Computed values

PBE0-D3(BJ) predicts that the gas-phase reaction HfF(OMe)3 → HfF(OMe)2 + OMe (remark: not checked against measurements) has a reaction enthalpy for bond cleavage at 298 K of 469.1 kJ/mol and a ΔS_rxn at 298 K and 1 bar of 192 J/(mol K). r2SCAN-D4//PBE0-D3(BJ) predicts that the gas-phase reaction YCp2Cl → YCp2 + Cl (remark: not checked against measurements) has a reaction enthalpy for bond cleavage at 298 K of 534.6 kJ/mol. r2SCAN-D4//PBE0-D3(BJ) gives the gas-phase reaction SiCl2(NMe3) → SiCl2 + NMe3 (remark: not checked against measurements) a reaction enthalpy for bond cleavage at 298 K of 116.0 kJ/mol. ωB97M-V//PBE0-D3(BJ) predicts that the gas-phase reaction SiBr(OMe)3 → SiBr(OMe)2 + OMe (remark: not checked against measurements) has a reaction enthalpy for bond cleavage at 298 K of 505.1 kJ/mol, a ΔG (298 K, 1 bar) of 449 kJ/mol, a ΔG (500 K, 1 bar) of 410 kJ/mol and a ΔG (700 K, 1 bar) of 372 kJ/mol. CCSD(T)//PBE0-D3(BJ) gives the gas-phase reaction Hf(MeCp)(OMe)3 → Hf(MeCp)(OMe)2 + OMe (remark: not checked against measurements) a reaction enthalpy for bond cleavage at 298 K of 476.3 kJ/mol. ωB97M(2)//PBE0-D3(BJ) gives the gas-phase reaction Ru(C6H6)(cod) → Ru(cod) + C6H6 (cod: 1,5-cyclooctadiene) (remark: not checked against measurements; far from the other functionals) a reaction enthalpy for bond cleavage at 298 K of 298.7 kJ/mol. ωB97M(2)//PBE0-D3(BJ) gives the gas-phase reaction InMe3(thf) → InMe3 + THF (thf: tetrahydrofuran) (remark: this method missed its lab check) a reaction enthalpy for bond cleavage at 298 K of 58.3 kJ/mol. r2SCAN-D4//PBE0-D3(BJ) gives the gas-phase reaction GeCl3(OiPr) → GeCl3 + OiPr (remark: not checked against measurements) a reaction enthalpy for bond cleavage at 298 K of 335.7 kJ/mol. ωB97M-V//PBE0-D3(BJ) gives the gas-phase reaction GaF3(py) → GaF3 + pyridine (py: pyridine) (remark: this method missed its lab check) a reaction enthalpy for bond cleavage at 298 K of 166.5 kJ/mol, a ΔG (298 K, 1 bar) of 122 kJ/mol, a ΔG (500 K, 1 bar) of 89 kJ/mol and a ΔG (700 K, 1 bar) of 58 kJ/mol. PBE0-D3(BJ) gives the gas-phase reaction GaH2(SiH3) → GaH2 + SiH3 (remark: not checked against measurements) a reaction enthalpy for bond cleavage at 298 K of 280.1 kJ/mol and a ΔS_rxn at 298 K and 1 bar of 133 J/(mol K). ωB97M-V//PBE0-D3(BJ) predicts that the gas-phase reaction Mo(CO)5(thf) → Mo(CO)5 + THF (thf: tetrahydrofuran) (remark: this method missed its lab check) has a reaction enthalpy for bond cleavage at 298 K of 102.5 kJ/mol, a ΔG (298 K, 1 bar) of 54 kJ/mol, a ΔG (500 K, 1 bar) of 19 kJ/mol and a ΔG (700 K, 1 bar) of -16 kJ/mol. ωB97M(2)//PBE0-D3(BJ) predicts that the gas-phase reaction IrCp(C2H4)2 → IrCp(C2H4) + C2H4 (remark: not checked against measurements) has a reaction enthalpy for bond cleavage at 298 K of 217.7 kJ/mol. PBE0-D3(BJ) gives the gas-phase reaction RuCp(dmpd) → Ru(dmpd) + Cp (dmpd: 2,4-dimethylpentadienyl) (remark: not checked against measurements) a reaction enthalpy for bond cleavage at 298 K of 515.9 kJ/mol and a ΔS_rxn at 298 K and 1 bar of 227 J/(mol K). PBE0-D3(BJ) gives the gas-phase reaction Ge(NMe2) → Ge + NMe2 (remark: not checked against measurements) a reaction enthalpy for bond cleavage at 298 K of 301.0 kJ/mol and a ΔS_rxn at 298 K and 1 bar of 131 J/(mol K). ωB97M-V//PBE0-D3(BJ) in PySCF predicts that the gas-phase reaction MoO2 → MoO + O (remark: not checked against measurements) has a reaction enthalpy for bond cleavage at 298 K of 613.8 kJ/mol. PBE0-D3(BJ) predicts that the gas-phase reaction GaMe2(nBu) → GaMe2 + nBu (remark: not checked against measurements) has a reaction enthalpy for bond cleavage at 298 K of 288.6 kJ/mol and a ΔS_rxn at 298 K and 1 bar of 195 J/(mol K).